Computed values

orthorhombic Hf3Si4AsTe (space group Cmcm); r²SCAN; net moment: 0.0 μB per atom
GdAgHg2Cd12S16 (space group I-42m); r²SCAN+rVV10 (remark: the magnetic order is undecided); net moment: 0.2 μB per atom
CaMg3ScO4N (space group R3m); r²SCAN; net moment: 0.0 μB per atom
rhombohedral InMo3Re3Te6Se2 (space group R3); r²SCAN+rVV10; net moment: 0.0 μB per atom
hexagonal Hf2Ti (space group P6_3/mmc); r²SCAN; net moment: 0.0 μB per atom
CaTc2O8 (space group P-3m1); r²SCAN; net moment: 0.0 μB per atom
tetragonal SrMg2Al2N4 (space group P4/m); r²SCAN; net moment: 0.0 μB per atom
TlCu4Au3O12 (space group Im-3); r²SCAN; net moment: 0.0 μB per atom
CaCdO2 (space group I41/amd); HSE06; net moment: 0.0 μB per atom
cubic Ti4Co9Al3 (space group Pm-3m); r²SCAN; net moment: 0.6 μB per atom
tetragonal CsSrRu2Rh2Ge2As2 (space group P-4m2); r²SCAN; net moment: 0.0 μB per atom
monoclinic Hf5ZrN5 (space group C2/m); r²SCAN; net moment: 0.0 μB per atom
orthorhombic CaNb2Se4 (space group Pbcn); r²SCAN; net moment: 0.0 μB per atom
LaRuOsSi2 (space group Cmme); r²SCAN; net moment: 0.0 μB per atom
hexagonal LaTa3Se6 (space group P6_3/mcm); r²SCAN+rVV10; net moment: 0.0 μB per atom
cubic Na2Pd3P (space group P4_332); r²SCAN; net moment: 0.0 μB per atom
K3IrO4 (space group I4/mmm); r²SCAN (remark: the magnetic order is undecided); net moment: 0.2 μB per atom
monoclinic ScIrO4 (space group P2_1/c); r²SCAN; net moment: 0.0 μB per atom
hexagonal Cs2B3C13 (space group P6/mmm); r²SCAN; net moment: 0.0 μB per atom
monoclinic AgCdGaTe3 (space group Cm); HSE06+D3; net moment: 0.0 μB per atom
CaB2C2 (space group I4/mcm); r²SCAN+rVV10; net moment: 0.0 μB per atom
tetragonal Sr2CoN2 (space group I4/mmm); r²SCAN; net moment: 0.0 μB per atom
Zr12Pb5C8 (space group P63/mmc); r²SCAN; net moment: 0.0 μB per atom
monoclinic Ag15AuHg3In5 (space group C2/m); r²SCAN; net moment: 0.0 μB per atom
Nb3Cu2Pb2 (space group Cmmm); r²SCAN; net moment: 0.0 μB per atom
NdRu2P2 (space group I4/mmm); r²SCAN (remark: 4f moments left out); net moment: 0.0 μB per atom
CaNb3O6 (space group Immm); r²SCAN; net moment: 0.0 μB per atom
hexagonal Ca2Ge (space group P-62m); r²SCAN; net moment: 0.0 μB per atom
tetragonal In2SbP (space group I-42d); r²SCAN+rVV10; net moment: 0.0 μB per atom
Sm2NiSiF2 (space group P63/mmc); r²SCAN (remark: 4f moments left out); net moment: 0.0 μB per atom
rhombohedral CoAlSi2Te6 (space group R3); r²SCAN+rVV10; net moment: 0.0 μB per atom
monoclinic YIr3B (space group Pc); r²SCAN; net moment: 0.0 μB per atom